Computed values

Formula, Case, Functional, Remark, "Infrared intensity lost (per cell, as that of one line of the same height) [km/mol]"
amorphous SiO2 slab bearing 4.1 OH per square nanometer of surface, "loss peak (mostly the O-H stretch of hydrogen-bonded OH bonded to Hf and Si) in the infrared difference spectrum (after less before, reacting groups only, field normal to the surface, 20 cm-1 line width) of the step O-H* + O-HfI3* → (O)2HfI2* + HI (earlier: HfI4 binds at O-H and loses I as HI), 1.5 nm² supercell", r2SCAN+rVV10, "not checked against measurements; one small patch, and a learned potential made the glass; the product may have lower forms", 130
"hydroxylated α-Al2O3(0001), with 15.3 bridging OH per nm²", "loss peak (mostly the umbrella of CH3 bonded to Si) in the infrared difference spectrum (after less before, reacting groups only, field normal to the surface, 20 cm-1 line width) of the step O-SiMe3* + TiCl4 → O-TiCl3* + SiMe3Cl (earlier: SiMe3(NMe2) binds at O-H and loses NMe2 as HNMe2), 1.4 nm² cell", r2SCAN+rVV10, not checked against measurements; the product may have lower forms, 29
clean Ir(111) surface, "loss peak (mostly the symmetric C-H stretch of CH3 bonded to Ir) in the infrared difference spectrum (after less before, reacting groups only, field normal to the surface, 20 cm-1 line width) of the step Me* → CH2* + H* (earlier: Me is adsorbed alone), 1.0 nm² supercell", r2SCAN+rVV10, "not checked against measurements; other bonds also changed, which the equation doesn't show; the product may have lower forms", 4.5
clean Mo(110) surface, "loss peak (mostly the symmetric stretch of H bonded to Mo and Si) in the infrared difference spectrum (after less before, reacting groups only, field normal to the surface, 20 cm-1 line width) of the step SiH2* → SiH* + H* (earlier: SiH4 dissociates at its bond to H, then the fragment gives H to the face), 1.1 nm² supercell", r2SCAN+rVV10, not checked against measurements; the product may have lower forms, 8.9